1. reaction Ru(EtCp)(dmpd)* → Ru(cyclo[C(CHCH3)CHCHCHCH])(dmpd)* + H* on Ru(0001) precovered with 7.5 O per nm², 1.59 nm² cell, dmpd: 2,4-dimethylpentadienyl: RPBE//rev-vdW-DF2 (remark: the barrier may be too high, as the path starts above the reactants' lowest state) transition-state energy relative to that on the clean surface, both referenced to the gas phase 0.38 eV
2. chlorine interstitial defect in amorphous In-Ga-Zn oxide of metal composition In:Ga:Zn = 2:1:2, at a site where it rests at charge -1 as a chloride ion, with Cl bonded to Zn at 2.42 Å, In at 2.62 Å, In at 2.72 Å, Zn at 2.84 Å, Fermi level at the conduction band minimum, against ½Cl2: HSE06 hybrid DFT (remark: a learned potential made the glass; not checked against measurements; one site in one model) formation energy in charge state -1 -0.88 eV
3. I/RuAl(110) with 8.0 I atoms nm⁻² adsorbed on the originally clean surface, removal of one surface atom as Ru(g), 1.00 nm² cell: RPBE//r²SCAN+rVV10 (remark: not checked against measurements; an upper bound; r2SCAN+rVV10's magnetism here may be an artefact) removal energy of the most easily removed site found, with surface species providing any ligands 6.41 eV
4. gaseous RuI3: PBE0-D3(BJ) molecular dipole moment 0.17 D, E(HOMO) -7.24 eV, calculated HOMO–LUMO gap 2.67 eV, zero point energy 5.0 kJ mol⁻¹, standard entropy S° at 298 K 402 J/(mol K), harmonic frequency of the mode with the highest IR intensity 276 cm⁻¹
5. La-substituted polar orthorhombic Hf<sub>0.5</sub>Zr<sub>0.5</sub>O<sub>2</sub> with La on 18.8% of cation sites and 4.69% of the O sites vacant to compensate it, stress-free, one quasi-random Hf13Zr13La6O61 cell, single domain, axis 1 the long one and 3 along the polarization as counted from fluorite: HSE06 hybrid DFT (remark: not checked against measurements; the polar phase is strongly distorted; functionals disagree widely) piezoelectric charge constant d33 -0.5 pm/V, effective thin-film piezoelectric constant d33,f, clamped in plane, along c -1.61 pm/V
6. Sc-substituted polar orthorhombic ZrO<sub>2</sub> with Sc on 6.25% of cation sites and 1.56% of the O sites vacant to compensate it, (001) film at +2% biaxial strain, one quasi-random Zr30Sc2O63 cell, uniform polarization reversal with oxygen crossing the cation planes, through Pbcm: DFT (PBEsol) (remark: the same calculation in r2SCAN+rVV10 missed its lab check; real films switch at far lower fields) intrinsic coercive field from max. dE/dP along the path, forward switching 14.8 MV/cm, backward-switching intrinsic E<sub>c</sub>, from the steepest gradient of the energy–polarization path 14.5 MV/cm
7. non-crystalline InGaZnO<sub>4</sub>, O atom (bonded to 2 In and 1 Ga; 3.59 Å from the defect) at an O vacancy holding two H (charge 0; as two H on metals; the missing O was bonded to 2 In and 1 Zn; nearest metals In at 2.0 Å, In at 2.4 Å, Zn at 3.2 Å, Ga at 3.3 Å and Ga at 3.6 Å): r2SCAN meta-GGA (remark: not checked against measurements; a learned potential made the glass; with the core hole its sign may differ) initial-state O 1s core-level binding energy shift relative to the O average in the defect-free film -0.55 eV, initial-state ΔBE(O 1s) vs. the same atom without the defect 0.09 eV
8. O interstitial near the amorphous SiO<sub>2</sub>/amorphous InGaZnO<sub>4</sub> interface, 3.2 Å into the amorphous InGaZnO4 from interface 2, bonded to 2 In + 1 O at charge +1, bonded to 3 In + 1 Zn at charge -2: HISS (remark: one site in one model; includes a wider rearrangement of the stack; the same calculation in HSE06 missed its lab check) (+1/0) charge transition level above the VBM of amorphous InGaZnO<sub>4</sub> 2.05 eV
9. isolated neutral Si–Ir atom pair, lowest electronic state found, relative to the separate atoms: scalar-relativistic Hartree-Fock (remark: not checked against measurements; lacks spin-orbit coupling, which matters here) interaction energy at a separation of 1.5 Å 10.18 eV, interaction energy at a separation of 1.6 Å 5.540 eV, interaction energy at a separation of 1.8 Å 0.446 eV, interaction energy at a separation of 2 Å -1.226 eV
10. Pca2₁ ZrO<sub>2</sub> with 6.25% Ce on the cation sites, (001) film at +2% biaxial strain, one quasi-random Zr30Ce2O64 cell, single domain, axis 1 the long one and 3 along the polarization as counted from fluorite: r2SCAN meta-GGA (remark: not checked against measurements) effective thin-film piezoelectric coefficient d<sub>33</sub>,f (substrate-clamped, along the surface normal) -6.59 pm/V
11. pristine CoSi<sub>2</sub>(111) terminated by a complete Si–Co–Si triple layer, surface Si atom (bonded to 3 Co and 2 Si, and to F of the adsorbate; 0.1 Å above the adsorbate-free surface's top heavy atom; one of 2 alike) beside reacted SF6 (split into F3S (on Co) and 3 × F (on Si)), coverage 0.91 per nm²: RPBE ΔSCF on r²SCAN+rVV10 geometries (remark: its lab check passed, but had no case like this; other products may be lower) Si 2p3/2 core-electron binding energy (CEBE) from E<sub>F</sub> on a scale anchored to one measured line 100.13 eV, Si 2p3/2 BE shift from the substrate signal 0.63 eV
12. isolated neutral Rh–Ag atom pair, lowest electronic state found: scalar-relativistic r²SCAN ε<sub>HOMO</sub>(R = 0.8 Å) -5.09 eV, ε<sub>HOMO</sub>(R = 0.9 Å) -5.00 eV, ε<sub>HOMO</sub>(R = 1 Å) -5.15 eV, ε<sub>HOMO</sub>(R = 1.1 Å) -4.86 eV, ε<sub>HOMO</sub>(R = 1.2 Å) -4.46 eV, ε<sub>HOMO</sub>(R = 1.3 Å) -4.21 eV
13. cubic AuAl<sub>2</sub> [#225], jump of one host Al atom into a neighboring Al vacancy, 3.01 Å jump with fractional vector 0, 0, 0.5: PBEsol + a wind-force scattering model (remark: the same calculation in r2SCAN missed its lab check) electron-wind coefficient K = Z*<sub>wind</sub> ρ for current along the jump (negative for a push along the electron flow) -65 micro-ohm cm
14. H-covered Si0.75Ge0.25(001)-2×1, strained to the lattice of Si (−1.0%), reaction GeH4(g) + H* → GeH3* + H2(g) (exchange with a surface group; the molecule's Ge atom gives one of its own H atoms to the leaving group, and takes the surface's) at a surface Si atom, 2.36 nm² cell: ωB97M-V//r²SCAN+rVV10 (remark: not checked against measurements; a higher saddle may lie on the way; one random arrangement of the alloy; other bonds change too) activation energy with respect to the adsorbed reactant 2.24 eV, ΔE<sub>TS</sub> with reactants at infinite separation as reference 1.97 eV, energy barrier of the reverse surface reaction, from adsorbed products 2.28 eV, overall activation energy, largest rise from any state to a later one, with desorption included 2.24 eV
15. CH<sub>3</sub>CH(CH<sub>3</sub>)NC(CH<sub>3</sub>)NC(CH<sub>2</sub>)CH<sub>3</sub>* + O* -> CH<sub>3</sub>CH(CH<sub>2</sub>)NC(CH<sub>3</sub>)NC(CH<sub>2</sub>)CH<sub>3</sub>* + OH* on Cu (111): RPBE//rev-vdW-DF2 activation energy relative to the separately adsorbed reactants 1.41 eV
16. gaseous GaMe(hfac), name: (hexafluoroacetylacetonato)(methyl)gallium: binary-encounter-Bethe (BEB) theory on Hartree-Fock orbitals with an ωB97M-V threshold (remark: not checked against measurements) maximum total electron-impact ionization cross section 20.4 Å², electron energy at the peak of the ionisation cross section 106 eV
17. cyclo[CH<sub>2</sub>CH<sub>2</sub>CHCHCH](ad) → HCp(ad) + H(ad) on Al<sub>3</sub>Ta(110) (Al-terminated): harmonic transition-state theory on r²SCAN+rVV10//rev-vdW-DF2 (remark: the same calculation in rev-vdW-DF2 missed its lab check on barriers) 200 °C forward rate constant, log10(k/s⁻¹) 1.0, 300 °C forward rate constant, log10(k/s⁻¹) 3.1, 400 °C forward rate constant, log10(k/s⁻¹) 4.7, log10 of the reverse rate constant in s⁻¹ at 300 °C, per site at unit coverages 10.0
18. amorphous phase of In-Ga-Zn-O with 5:1:3 cation stoichiometry, In atom (bonded to 6 O; to 5 O without the defect; 3.36 Å from the defect) at an O vacancy holding two H (charge 0; as two H on metals; the missing O was bonded to 3 In and 1 Ga; nearest metals Ga at 1.9 Å, In at 2.3 Å, In at 2.3 Å, In at 2.4 Å and In at 3.5 Å): r2SCAN meta-GGA (remark: such values missed their lab check, which had only other elements; a learned potential made the glass; the sign means little, as η is near 1) ¹¹⁵In nuclear quadrupole coupling constant (C_Q) 255 MHz, EFG asymmetry parameter η 0.94
19. aq. H<sub>2</sub>O<sub>2</sub> oxidation of SiH<sub>2</sub>(OH)-GeH<sub>3</sub> (Si-Ge bond, SiGe cluster model), 3 further explicit waters, etchant at 1 mol/L, multistep oxidation: ωB97M-V/SMD//B3LYP-D4 (remark: this method missed its lab check; ωB97M-V's barriers for Ge and SiGe are far above those from measured etch rates) ΔE‡_elec(gas) contribution to ΔG‡ (25 °C) -29.2 kJ mol⁻¹, continuum solvation contribution to ΔG‡ at 25 °C 67.2 kJ mol⁻¹, zero-point energy contribution to the Gibbs free energy of activation at 25 °C 1.0 kJ mol⁻¹, thermal enthalpy component of the free energy barrier at 25 °C -1.0 kJ mol⁻¹, entropic component of the activation free energy (−TΔS, 25 °C) 51.5 kJ mol⁻¹
20. monoclinic HfO<sub>2</sub> [#14]: rev-vdW-DF2 shortest Hf-Hf interatomic distance 3.326 angstrom, minimum Hf-O distance 2.049 angstrom, shortest O-O interatomic distance 2.543 angstrom
21. bare, unpassivated (110) NiAl, I atom (bonded to Ti, and to Ni of the surface; one of 2 alike) of intact adsorbed TiI4, coverage 1.08 per nm²: RPBE ΔSCF on r²SCAN+rVV10 geometries (remark: its lab check passed, but had no case like this; at best metastable, as a reacted form is lower) I 3d5/2 core-electron binding energy (CEBE) from E<sub>F</sub> on a scale anchored to one measured line 619.70 eV
22. cubic Pt [#225], adsorbed atomic S on the (111) surface, unreconstructed, with the A step (close-packed, with a square microfacet), on the vicinal (557) surface with terraces 13.6 Å wide, one S per 8.3 Å of step, with S at the step, in an hcp hollow, bonded to 2 Pt of the terrace and 1 Pt of the step's foot: DFT (PBEsol) (remark: not checked against measurements; on a coarse k-mesh; may be a saddle) energy relative to the most stable step site 0.49 eV
23. gaseous NiI, name: nickel monoiodide: B2GP-PLYP-D3(BJ)//ωB97X-D3(BJ) (remark: not checked against measurements; the double hybrid and the other functionals disagree; a ground state's spin is unsure; an electronic state is unsure; probably a little low, as the bonds to iodine come out too short) first VDE of the corresponding monoanion 0.61 eV
24. amorphous SiO2 with 4.1 OH per nm², reaction O-H* + Hf(MeCp)2Me(OMe) → O-Hf(MeCp)2(OMe)* + CH4 (Hf(MeCp)2Me(OMe) = methoxo(methyl)bis(methylcyclopentadienyl)hafnium) at a full inhibitor layer of bis(dimethylamino)dimethylsilane (bound by SiMe2(NMe2)2 + H* → SiC4H12N* + C2H7N; 2.1 per nm²), less one molecule per cell,, 1.45 nm² cell: optB88-vdW//r²SCAN+rVV10 (remark: not checked against measurements; one patch of a glass that a learned potential made; the reference layer relaxed to a lower form; the slab has a lower form) ΔE‡ relative to the separated reactants -0.09 eV, energy barrier with respect to the adsorbed state 1.16 eV, ΔE‡ shift of the TS level by the inhibitor (inhibited − uninhibited, best site on each) 0.97 eV, reaction energy from the separated reactants to the adsorbed products -2.55 eV, E(separated products) − E(separated reactants) -2.38 eV